{"formula": "W4SeS7", "sg": "R3m, No. 160", "xc": "PBE+D3(BJ)", "volume per atom [Å³ per atom]": 17.7}
{"formula": "SnPb4C3Ge2", "sg": "P3m1", "xc": "GGA-PBEsol", "density [g/cm³]": 8.549, "mean distance to the closest neighbouring atom [angstrom]": 2.355, "length of lattice vector a [angstrom]": 3.568, "lattice constant c [angstrom]": 19.89, "first-shell ⟨d⟩ at the Pb site [angstrom]": 2.258}
{"formula": "LaPdFeGe2", "sg": "F222, No. 22", "case": "-2.4% (001) biaxial strain, out-of-plane dimension fixed", "xc": "GGA-PBE", "magnetic moment [μ_B/atom]": 0.00}
{"formula": "Ba3Mn4Bi6Sb2", "sg": "Pbam", "xc": "GGA-PBE", "volume per atom [Å³ per atom]": 32.0}
{"formula": "Pt2GeSi", "sg": "P2_1, No. 4", "case": "constrained to the Co2GeSi lattice", "xc": "GGA-PBE", "mean distance to the closest neighbouring atom [angstrom]": 2.337, "mean distance between the platinum site and the 13 closest atoms [angstrom]": 2.615}
{"formula": "In", "sg": "Cmce, No. 64", "experiment": "In (A6, I4/mmm): density 7.31 g/cm³ (298 K)", "xc": "GGA-PBEsol", "remark": "doubtful", "density [g/cm³]": 6.729}
{"formula": "Cd2Zn2S3Se", "sg": "P3m1, No. 156", "xc": "LDA", "hole effective mass (harmonic mean over directions) [mₑ]": 0.315}
{"formula": "NiFe", "sg": "P4/nmm", "case": "-1% biaxial strain in the (110) plane", "xc": "GGA-PBE", "remark": "doubtful", "spin polarisation near the Fermi level [%]": -55.02}
{"formula": "Sn2SSe3", "sg": "P3m1, No. 156", "xc": "PBE+D3(BJ)", "Voigt–Reuss–Hill shear modulus [GPa]": 20.40, "VRH-averaged elastic modulus E [GPa]": 51.10, "elastic stiffness c11 [GPa]": 107.6, "elastic stiffness c12 [GPa]": 29.54, "elastic stiffness c13 [GPa]": 16.51}
{"formula": "SnSiO4", "sg": "Cmmm, No. 65", "xc": "HSE", "calculated E_g^dir [eV]": 4.303}
{"formula": "Al2O3", "sg": "R-3, No. 148", "case": "-4.5% (0001) biaxial strain, out-of-plane dimension fixed", "experiment": "unstrained Al2O3 (hR10, R-3c): band gap 8.7 eV (ceramic, >99% purity)", "xc": "GW (G₀W₀@PBE)", "calculated E_g^dir [eV]": 9.533}
{"formula": "HfZr2CN2", "sg": "P3m1", "xc": "GGA-PBE", "density of electronic states g(E) within roughly 0.2 eV on either side of the Fermi level [states/eV per atom]": 0.292, "Drude ħω_p (rms average over x, y and z) [eV]": 6.946, "basal-plane Drude plasma energy ħω_p [eV]": 7.081, "ω_p ∥ c [eV]": 6.668, "orientationally averaged ρλ figure of merit [10⁻¹⁶ Ω m²]": 9.080, "ab-plane ρ × λ [10⁻¹⁶ Ω m²]": 8.711}
{"formula": "Pb2SSe", "sg": "R-3m, No. 166", "xc": "GGA-PBE", "density [g/cm³]": 7.658, "mean distance to the closest neighbouring atom [angstrom]": 3.035, "length of lattice vector a [angstrom]": 4.318, "lattice constant c [angstrom]": 21.16, "mean distance between the lead site and the 6 closest atoms [angstrom]": 3.054}
{"formula": "cubic PbZrO3", "xc": "GGA-PBE", "remark": "doubtful", "hole effective mass (harmonic mean over directions) [mₑ]": 1.674}
{"formula": "jadeite (NaAlSi2O6)", "xc": "PBE+D3(BJ)", "electron effective mass [mₑ]": 0.44}
{"formula": "ScTaAl2", "sg": "Pmn2_1, No. 31", "case": "-2% isotropic strain within the (001) plane", "xc": "GGA-PBEsol", "length of lattice vector a [angstrom]": 3.694, "b [angstrom]": 7.312, "lattice constant c [angstrom]": 5.319, "density [g/cm³]": 6.470, "mean distance to the closest neighbouring atom [angstrom]": 2.612, "shortest Ta–neighbor distance in the first coordination shell [angstrom]": 2.658}
{"formula": "NaFeAs2O7", "sg": "C2", "xc": "PBE+U", "maximum spin magnetic moment on a single atom [μ_B]": 4.350}
{"formula": "GeO2", "sg": "C2/c, No. 15", "experiment": "GeO2 (rutile, P42/mnm): band gap 4.68 eV", "xc": "PBE0", "calculated E_g^dir [eV]": 6.355}
{"formula": "Sr2TiSnO6", "sg": "P4/m", "case": "-2.25% biaxial strain in the (110) plane", "xc": "GGA-PBE", "hole effective mass (harmonic mean over directions) [mₑ]": 1.129, "E_strained − E_unstrained [meV/atom]": 14.62, "average in-plane stress (tensile positive) [GPa]": -8.084}
{"formula": "Ba2Ti2Se3Te3", "sg": "P-6m2, No. 187", "case": "under 2 GPa", "xc": "LDA", "remark": "doubtful", "density of electronic states g(E) within roughly 0.2 eV on either side of the Fermi level [states/eV per atom]": 0.435}
{"formula": "Zr5AuSn3", "sg": "P63/mcm", "xc": "r2SCAN+rVV10", "calculated energy gap [eV]": 0.00}
{"formula": "AuGaSeTe", "sg": "P3m1, No. 156", "case": "under 2 GPa", "xc": "GGA-PBE", "volume per atom [Å³ per atom]": 27.8}
{"formula": "Sr2CeWS6", "sg": "P4/mmm", "xc": "rSCAN", "remark": "doubtful", "magnetic moment [μ_B/atom]": 0.01}
{"formula": "InGa2AlO6", "sg": "R3", "xc": "GGA-PBE", "remark": "doubtful", "hole effective mass (harmonic mean over directions) [mₑ]": 1.520}
{"formula": "AlInZr2N4", "sg": "Cmmm, No. 65", "xc": "PET-OMat-S (machine-learned potential)", "formation energy [eV/atom]": -0.93}
{"formula": "Zr2Ni", "sg": "I4/mcm, No. 140", "case": "under 1.5 GPa", "experiment": "Zr2Ni (I4/mcm) at ambient pressure: density 7.234 g/cm³ (single crystal, 293 K); Zr2Ni (CuAl2 type, I4/mcm) at ambient pressure: a = 6.49, c = 5.27 Å", "xc": "GGA-PBEsol", "length of lattice vector a [angstrom]": 6.402, "lattice constant c [angstrom]": 5.122, "density [g/cm³]": 7.629, "mean distance to the closest neighbouring atom [angstrom]": 2.665, "shortest Ni–neighbor distance in the first coordination shell [angstrom]": 2.561, "longest Ni–neighbour distance in the first coordination sphere [angstrom]": 2.718}
{"formula": "PtNi3GeSi3", "sg": "Pm, No. 6", "xc": "GGA-PBE", "density of electronic states g(E) within roughly 0.2 eV on either side of the Fermi level [states/eV per atom]": 0.307}
{"formula": "MgGa2O4", "sg": "R3m, No. 160", "xc": "MACE-MPA-0+D3(BJ) (machine-learned potential)", "volume per atom [Å³ per atom]": 10.4}
{"formula": "GeBi2Sb2Te7", "sg": "P3m1, No. 156", "xc": "GGA-PBEsol", "remark": "doubtful: it includes the strain energy of another functional's geometry", "formation energy [eV/atom]": -0.15}
{"formula": "gamma-Fe", "experiment": "density 7.65 g/cm³ (γ, fcc, high-temperature phase), a = 3.656 Å (fcc, high-temperature phase)", "xc": "GGA-PBE", "remark": "not the ground state", "density [g/cm³]": 8.786, "mean distance to the closest neighbouring atom [angstrom]": 2.462, "length of lattice vector a [angstrom]": 3.482, "mean distance between the iron site and the 12 closest atoms [angstrom]": 2.462}
{"formula": "B3PAsSb", "sg": "P3m1, No. 156", "xc": "PET-MAD-S 1.6 (machine-learned potential)", "min. optical phonon freq. at Γ (imag. as negative) [cm^-1]": 104.0}
{"formula": "WMoS2Se2", "sg": "P-6m2, No. 187", "case": "+3.6% isotropic strain within the (0001) plane", "xc": "rev-vdW-DF2", "E_strained − E_unstrained [meV/atom]": 36.89, "average in-plane stress (tensile positive) [GPa]": 7.906}